Computed values

MgMo₂O₅ [Cmcm] by r2SCAN+U -> density 4.89 g/cm³, energy above competing phases 95 meV/atom
ScNbN [P4/nmm] by DFT (r2SCAN) -> shear modulus 56 GPa, Young's modulus 152 GPa
CrB-type TiB by a learned potential, on slabs that it relaxed and DFT didn't -> mean surface energy of the equilibrium shape, from slabs that a learned potential relaxed and DFT didn't 3.04 J/m², share of the equilibrium shape on its main form of face, from slabs that a learned potential relaxed and DFT didn't 46 %, flatness of the equilibrium shape, from slabs that a learned potential relaxed and DFT didn't 1.22, elongation of the equilibrium shape, from slabs that a learned potential relaxed and DFT didn't 1.01, sphericity of the equilibrium shape, from slabs that a learned potential relaxed and DFT didn't 0.92
Zr₅Te₄(110) slab [I4/m] by PET-MAD -> adsorption energy of whole N2 by a learned potential, which relaxed the structures -0.77 eV